Relaxed structures from a DFT study of these cases:
- rutile TiO2 with 1 W for Ti and 2 N for O in 16 formula units; lowest arrangement found, stress-free
- anatase TiO2 with 1 W for Ti and 2 N for O in 16 formula units; lowest arrangement found, stress-free
- α-PbO2-type TiO2 with 1 W for Ti and 2 N for O in 16 formula units; lowest arrangement found, stress-free

They can include metastable forms, forms that only their symmetry keeps from distorting, and reference structures, such as a clean host or a free molecule. Many lattices were held, and may come from another functional. Learned potentials proposed many of the starting structures, and made any amorphous part.

A crystal, started in the rutile structure (Ti15WN2O30), loosely relaxed in PBEsol with the lattice free:
{"group": "Fmm2", "cell": {"a": 11.785, "b": 12.997, "c": 13.066}, "sites": [["N", "8d", 0.1226, 0, 0.6], ["O", "8c", 0, 0.0977, 0.251], ["O", "8c", 0, 0.0985, 0.7544], ["O", "8c", 0, 0.152, 0.4973], ["O", "8c", 0, 0.1528, 0.0015], ["O", "8d", 0.1231, 0, 0.9051], ["O", "8d", 0.1252, 0, 0.0991], ["O", "8d", 0.1264, 0, 0.4015], ["O", "16e", 0.1246, 0.2493, 0.6526], ["O", "16e", 0.1255, 0.2498, 0.8483], ["O", "16e", 0.2498, 0.1528, 0.5005], ["O", "16e", 0.25, 0.0981, 0.7518], ["Ti", "4a", 0, 0, 0.0065], ["Ti", "8b", 0.25, 0.25, 0.2462], ["Ti", "8c", 0, 0.2464, 0.7477], ["Ti", "8d", 0.1232, 0, 0.2533], ["Ti", "8d", 0.1273, 0, 0.7572], ["Ti", "8d", 0.2497, 0, 0.5014], ["Ti", "16e", 0.1261, 0.2472, 0.9951], ["W", "4a", 0, 0, 0.5139]]}

A crystal, started in the rutile structure (Ti15WN2O30), relaxed in PBEsol with the lattice free:
{"group": "Fmm2", "cell": {"a": 13.011, "b": 13.063, "c": 11.805}, "sites": [["N", "8c", 0, 0.0999, 0.1208], ["O", "8c", 0, 0.0962, 0.6222], ["O", "8c", 0, 0.0984, 0.3743], ["O", "8c", 0, 0.0988, 0.87], ["O", "8d", 0.1516, 0, 0.9943], ["O", "8d", 0.1526, 0, 0.747], ["O", "8d", 0.1527, 0, 0.4982], ["O", "8d", 0.1531, 0, 0.2481], ["O", "16e", 0.0983, 0.2488, 0.4974], ["O", "16e", 0.0983, 0.249, 0.7479], ["O", "16e", 0.2492, 0.1517, 0.1222], ["O", "16e", 0.2496, 0.1521, 0.3723], ["Ti", "4a", 0, 0, 0.2537], ["Ti", "4a", 0, 0, 0.5028], ["Ti", "4a", 0, 0, 0.755], ["Ti", "8b", 0.25, 0.25, 0.0041], ["Ti", "8b", 0.25, 0.25, 0.2545], ["Ti", "8c", 0, 0.2456, 0.6308], ["Ti", "8c", 0, 0.2488, 0.3803], ["Ti", "8d", 0.2473, 0, 0.6282], ["Ti", "8d", 0.2474, 0, 0.3761], ["W", "4a", 0, 0, 0.0146]]}

A crystal, started in the rutile structure (Ti15WN2O30), relaxed in r2SCAN+rVV10 with the lattice free:
{"group": "Fmm2", "cell": {"a": 12.983, "b": 13.037, "c": 11.841}, "sites": [["N", "8c", 0, 0.0996, 0.1215], ["O", "8c", 0, 0.0962, 0.6234], ["O", "8c", 0, 0.0984, 0.3755], ["O", "8c", 0, 0.0987, 0.8711], ["O", "8d", 0.1519, 0, 0.9955], ["O", "8d", 0.1527, 0, 0.7478], ["O", "8d", 0.1527, 0, 0.4989], ["O", "8d", 0.153, 0, 0.2491], ["O", "16e", 0.0982, 0.2487, 0.4981], ["O", "16e", 0.0982, 0.2489, 0.7486], ["O", "16e", 0.2491, 0.1518, 0.123], ["O", "16e", 0.2497, 0.1522, 0.373], ["Ti", "4a", 0, 0, 0.254], ["Ti", "4a", 0, 0, 0.5021], ["Ti", "4a", 0, 0, 0.755], ["Ti", "8b", 0.25, 0.25, 0.0013], ["Ti", "8b", 0.25, 0.25, 0.2516], ["Ti", "8c", 0, 0.2452, 0.6283], ["Ti", "8c", 0, 0.2496, 0.3779], ["Ti", "8d", 0.2472, 0, 0.6266], ["Ti", "8d", 0.2477, 0, 0.3745], ["W", "4a", 0, 0, 0.0157]]}

A crystal, started in the rutile structure (Ti15WN2O30), relaxed in LDA with the lattice free:
{"group": "Fmm2", "cell": {"a": 12.892, "b": 12.945, "c": 11.713}, "sites": [["N", "8c", 0, 0.1, 0.1222], ["O", "8c", 0, 0.0963, 0.6237], ["O", "8c", 0, 0.0986, 0.3757], ["O", "8c", 0, 0.0989, 0.8713], ["O", "8d", 0.152, 0, 0.9956], ["O", "8d", 0.1524, 0, 0.4991], ["O", "8d", 0.1525, 0, 0.7483], ["O", "8d", 0.1528, 0, 0.2488], ["O", "16e", 0.0983, 0.2488, 0.4984], ["O", "16e", 0.0983, 0.2489, 0.7489], ["O", "16e", 0.2491, 0.1516, 0.1232], ["O", "16e", 0.2496, 0.152, 0.3733], ["Ti", "4a", 0, 0, 0.2534], ["Ti", "4a", 0, 0, 0.5016], ["Ti", "4a", 0, 0, 0.7539], ["Ti", "8b", 0.25, 0.25, 0.0007], ["Ti", "8b", 0.25, 0.25, 0.251], ["Ti", "8c", 0, 0.2454, 0.6276], ["Ti", "8c", 0, 0.2494, 0.3771], ["Ti", "8d", 0.2472, 0, 0.6266], ["Ti", "8d", 0.2474, 0, 0.3745], ["W", "4a", 0, 0, 0.0143]]}

A crystal, started in the columbite structure (2 N, 30 O, 15 Ti and 1 W atoms), loosely relaxed in PBEsol with the lattice free:
48
Lattice="4.5355 5.5012 0.0073 4.5626 -5.5238 0.0049 -0.0131 -0.0022 -9.7846" pbc="T T T"
N 3.31 -3.413 -9.393
O 8.056 -0.712 -9.359
O 3.511 -0.645 -9.382
O 3.289 2.086 -9.384
Ti 2.295 -1.807 -8.554
Ti 6.812 -1.808 -8.551
Ti 4.595 -4.596 -8.528
Ti 4.494 0.962 -8.523
O 5.792 -3.427 -7.717
O 1.021 -0.664 -7.724
O 5.572 -0.666 -7.728
O 5.768 2.079 -7.729
O 3.303 -2.099 -6.917
O 3.495 0.65 -6.93
O 8.043 0.626 -6.921
O 3.289 3.399 -6.935
Ti 4.556 -0.978 -6.103
Ti 2.254 1.797 -6.094
Ti 6.814 1.766 -6.113
Ti 4.516 4.534 -6.12
O 5.779 -2.121 -5.276
O 1.037 0.639 -5.301
O 5.573 0.639 -5.279
O 5.752 3.388 -5.293
O 3.3 -3.415 -4.498
O 3.498 -0.655 -4.496
O 8.043 -0.675 -4.493
O 3.291 2.099 -4.484
Ti 4.549 -4.551 -3.68
Ti 2.238 -1.778 -3.723
Ti 4.536 0.972 -3.66
Ti 6.819 -1.797 -3.65
O 1.037 -0.651 -2.86
O 5.78 -3.42 -2.832
O 5.564 -0.666 -2.838
O 5.74 2.119 -2.837
O 3.286 -2.101 -2.064
O 3.5 0.642 -2.042
N 8.022 0.632 -2.027
O 3.29 3.398 -2.048
Ti 4.557 -0.976 -1.214
Ti 2.267 1.782 -1.232
W 6.926 1.783 -1.163
Ti 4.526 4.548 -1.236
O 5.787 -2.102 -0.396
O 5.587 0.647 -0.408
O 1.042 0.652 -0.394
O 5.776 3.435 -0.386

A crystal, started in the columbite structure (2 N, 30 O, 15 Ti and 1 W atoms), loosely relaxed in PBEsol with the lattice free:
48
Lattice="4.547 5.5147 0.0147 4.5442 -5.5124 -0.0044 -0.0111 -0.0171 -9.7871" pbc="T T T"
O 3.315 -3.424 -9.355
O 3.517 -0.673 -9.347
O 8.056 -0.694 -9.333
O 3.31 2.065 -9.344
Ti 4.548 -4.571 -8.547
Ti 2.272 -1.804 -8.515
Ti 6.812 -1.814 -8.528
Ti 4.515 0.948 -8.466
O 5.773 -3.44 -7.704
O 1.038 -0.674 -7.705
O 5.58 -0.677 -7.701
O 5.78 2.076 -7.692
O 3.315 -2.137 -6.905
O 3.501 0.624 -6.897
O 8.052 0.62 -6.903
O 3.308 3.379 -6.906
Ti 4.541 -1.006 -6.073
Ti 2.243 1.775 -6.069
Ti 6.828 1.753 -6.071
Ti 4.521 4.528 -6.089
O 5.78 -2.142 -5.255
O 1.044 0.612 -5.272
O 5.585 0.618 -5.259
O 5.778 3.389 -5.27
O 3.308 -3.448 -4.478
O 3.513 -0.696 -4.471
O 8.049 -0.694 -4.468
O 3.29 2.07 -4.458
Ti 2.214 -1.838 -3.682
Ti 4.513 0.909 -3.66
Ti 4.558 -4.582 -3.638
Ti 6.82 -1.82 -3.628
O 5.778 -3.442 -2.797
O 1.046 -0.67 -2.82
O 5.564 -0.712 -2.808
N 5.77 2.092 -2.792
O 3.305 -2.125 -1.987
O 3.519 0.618 -1.994
N 8.021 0.608 -1.988
O 3.307 3.375 -2.005
W 6.805 1.772 -1.288
Ti 4.547 -0.987 -1.178
Ti 2.285 1.765 -1.185
Ti 4.53 4.532 -1.197
O 5.788 -2.108 -0.359
O 1.05 0.642 -0.356
O 5.62 0.651 -0.346
O 5.797 3.422 -0.313

A crystal, started in the columbite structure (2 N, 30 O, 15 Ti and 1 W atoms), loosely relaxed in PBEsol with the lattice free:
48
Lattice="4.5481 5.5145 0.0134 4.54 -5.5078 0.0077 -0.0228 -0.0051 -9.8111" pbc="T T T"
O 3.488 -0.7 -9.384
O 8.032 -0.703 -9.379
O 3.282 2.053 -9.394
O 3.277 -3.472 -9.338
Ti 4.494 -4.593 -8.567
Ti 6.792 -1.848 -8.565
Ti 4.552 0.941 -8.57
Ti 2.28 -1.828 -8.521
O 5.751 -3.453 -7.734
O 1.02 -0.708 -7.731
O 5.569 -0.695 -7.742
O 5.758 2.06 -7.715
O 3.3 -2.15 -6.934
O 3.488 0.604 -6.942
O 8.033 0.597 -6.92
O 3.287 3.352 -6.945
Ti 2.26 1.744 -6.159
Ti 4.55 -1.015 -6.125
Ti 6.797 1.735 -6.089
Ti 4.519 4.49 -6.119
O 5.761 -2.145 -5.283
O 1.029 0.599 -5.289
O 5.565 0.597 -5.291
O 5.752 3.356 -5.301
O 3.3 -3.469 -4.514
O 3.496 -0.708 -4.514
O 8.039 -0.702 -4.476
O 3.27 2.052 -4.502
Ti 4.562 -4.589 -3.702
Ti 2.22 -1.83 -3.682
Ti 6.799 -1.837 -3.663
Ti 4.436 0.862 -3.71
O 5.759 -3.466 -2.826
O 1.013 -0.683 -2.835
O 5.57 -0.716 -2.836
N 5.751 2.036 -2.835
N 3.304 -2.141 -2.006
O 3.499 0.626 -2.035
O 8.027 0.585 -2.001
O 3.302 3.371 -2.039
W 6.833 1.952 -1.384
Ti 4.606 -0.919 -1.174
Ti 2.251 1.751 -1.194
Ti 4.51 4.506 -1.204
O 5.792 -2.136 -0.373
O 1.03 0.61 -0.386
O 5.597 0.655 -0.357
O 5.766 3.367 -0.33

A crystal, started in the columbite structure (2 N, 30 O, 15 Ti and 1 W atoms), loosely relaxed in PBEsol with the lattice free:
48
Lattice="4.5668 5.5318 -0.0043 4.53 -5.5013 0.0107 -0.0069 0.0134 -9.7833" pbc="T T T"
N 3.275 -3.373 -9.353
N 3.473 -0.589 -9.358
O 8.047 -0.622 -9.382
O 3.308 2.147 -9.389
W 2.39 -1.831 -8.645
Ti 4.544 1.005 -8.578
Ti 4.535 -4.552 -8.538
Ti 6.808 -1.757 -8.543
O 5.772 -3.386 -7.722
O 1.031 -0.698 -7.738
O 5.571 -0.629 -7.72
O 5.767 2.104 -7.674
O 3.284 -2.045 -6.93
O 3.515 0.697 -6.912
O 8.064 0.692 -6.916
O 3.308 3.437 -6.936
Ti 4.561 -0.895 -6.073
Ti 2.274 1.811 -6.13
Ti 6.805 1.802 -6.08
Ti 4.562 4.56 -6.125
O 5.764 -2.067 -5.276
O 1.042 0.661 -5.291
O 5.583 0.668 -5.267
O 5.796 3.437 -5.29
O 3.299 -3.391 -4.482
O 3.496 -0.624 -4.484
O 8.049 -0.619 -4.49
O 3.308 2.132 -4.488
Ti 4.561 -4.518 -3.68
Ti 2.273 -1.77 -3.659
Ti 6.828 -1.757 -3.678
Ti 4.536 1.018 -3.63
O 5.763 -3.382 -2.829
O 1.028 -0.635 -2.848
O 5.592 -0.609 -2.845
O 5.77 2.155 -2.847
O 3.303 -2.077 -2.061
O 8.061 0.678 -2.056
O 3.316 3.436 -2.057
O 3.506 0.681 -2.045
Ti 4.503 4.607 -1.261
Ti 4.565 -0.946 -1.243
Ti 2.254 1.803 -1.207
Ti 6.837 1.813 -1.225
O 5.782 -2.074 -0.391
O 1.036 0.664 -0.409
O 5.594 0.682 -0.397
O 5.767 3.457 -0.391

A crystal, started in the columbite structure (Ti15WN2O30), relaxed in PBEsol with the lattice free:
{"group": "C2", "cell": {"a": 9.092, "b": 11.041, "c": 9.774, "beta": 90.01}, "sites": [["N", "4c", 0.1322, 0.691, 0.083], ["O", "4c", 0.1121, 0.4365, 0.0857], ["O", "4c", 0.1131, 0.5576, 0.3342], ["O", "4c", 0.1138, 0.0581, 0.8343], ["O", "4c", 0.1139, 0.9408, 0.0846], ["O", "4c", 0.1142, 0.0587, 0.3346], ["O", "4c", 0.1145, 0.9401, 0.5844], ["O", "4c", 0.1148, 0.4399, 0.5841], ["O", "4c", 0.1159, 0.5569, 0.8362], ["O", "4c", 0.1348, 0.8084, 0.3355], ["O", "4c", 0.1349, 0.1908, 0.5828], ["O", "4c", 0.1353, 0.3081, 0.8328], ["O", "4c", 0.1355, 0.6897, 0.5844], ["O", "4c", 0.136, 0.189, 0.0851], ["O", "4c", 0.1361, 0.3066, 0.3349], ["O", "4c", 0.1382, 0.8101, 0.8319], ["Ti", "2a", 0, 0.0868, 0], ["Ti", "2b", 0, 0.0872, 0.5], ["Ti", "2b", 0, 0.5868, 0.5], ["Ti", "4c", 0.0019, 0.4097, 0.2526], ["Ti", "4c", 0.0027, 0.911, 0.7511], ["Ti", "4c", 0.2459, 0.1634, 0.2524], ["Ti", "4c", 0.2477, 0.837, 0.4972], ["Ti", "4c", 0.2482, 0.8354, 0.0042], ["Ti", "4c", 0.2495, 0.161, 0.7499], ["W", "2a", 0, 0.5907, 0]]}

A crystal, started in the columbite structure (Ti15WN2O30), loosely relaxed in r2SCAN+rVV10 with the lattice free:
{"group": "C2", "cell": {"a": 9.086, "b": 11.046, "c": 9.785, "beta": 90.01}, "sites": [["N", "4c", 0.1316, 0.6911, 0.0832], ["O", "4c", 0.1125, 0.437, 0.0859], ["O", "4c", 0.1136, 0.5571, 0.3345], ["O", "4c", 0.1142, 0.0577, 0.8345], ["O", "4c", 0.1143, 0.9411, 0.0848], ["O", "4c", 0.1147, 0.0583, 0.3348], ["O", "4c", 0.1149, 0.9405, 0.5846], ["O", "4c", 0.1151, 0.4402, 0.5844], ["O", "4c", 0.1161, 0.5565, 0.8364], ["O", "4c", 0.1345, 0.8081, 0.3357], ["O", "4c", 0.1346, 0.1911, 0.5831], ["O", "4c", 0.135, 0.3076, 0.8331], ["O", "4c", 0.1352, 0.69, 0.5846], ["O", "4c", 0.1354, 0.1894, 0.0854], ["O", "4c", 0.1356, 0.3062, 0.3352], ["O", "4c", 0.138, 0.8099, 0.832], ["Ti", "2a", 0, 0.087, 0], ["Ti", "2b", 0, 0.0874, 0.5], ["Ti", "2b", 0, 0.5868, 0.5], ["Ti", "4c", 0.0017, 0.4094, 0.2523], ["Ti", "4c", 0.0025, 0.9109, 0.7509], ["Ti", "4c", 0.2461, 0.1632, 0.2524], ["Ti", "4c", 0.2479, 0.8372, 0.4975], ["Ti", "4c", 0.2484, 0.8359, 0.0037], ["Ti", "4c", 0.2496, 0.1607, 0.7498], ["W", "2a", 0, 0.5916, 0]]}

A crystal, started in the columbite structure (Ti15WN2O30), loosely relaxed in LDA with the lattice free:
{"group": "C2", "cell": {"a": 9.023, "b": 10.935, "c": 9.707, "beta": 90.0}, "sites": [["N", "4c", 0.1326, 0.6911, 0.0834], ["O", "4c", 0.1119, 0.4365, 0.0858], ["O", "4c", 0.1129, 0.5574, 0.3341], ["O", "4c", 0.1136, 0.0578, 0.8341], ["O", "4c", 0.1139, 0.941, 0.0843], ["O", "4c", 0.1141, 0.0583, 0.3344], ["O", "4c", 0.1143, 0.9404, 0.5844], ["O", "4c", 0.1148, 0.4404, 0.5838], ["O", "4c", 0.1162, 0.5566, 0.8357], ["O", "4c", 0.1349, 0.1912, 0.5825], ["O", "4c", 0.1349, 0.8082, 0.3354], ["O", "4c", 0.1353, 0.3079, 0.8326], ["O", "4c", 0.1357, 0.6901, 0.5842], ["O", "4c", 0.136, 0.3064, 0.335], ["O", "4c", 0.1362, 0.1892, 0.0849], ["O", "4c", 0.1384, 0.8098, 0.8318], ["Ti", "2a", 0, 0.0861, 0], ["Ti", "2b", 0, 0.0863, 0.5], ["Ti", "2b", 0, 0.5862, 0.5], ["Ti", "4c", 0.0015, 0.4103, 0.2531], ["Ti", "4c", 0.0022, 0.9117, 0.7512], ["Ti", "4c", 0.2461, 0.1641, 0.2524], ["Ti", "4c", 0.2477, 0.8363, 0.4976], ["Ti", "4c", 0.2486, 0.8347, 0.0038], ["Ti", "4c", 0.2492, 0.1617, 0.7497], ["W", "2a", 0, 0.5901, 0]]}
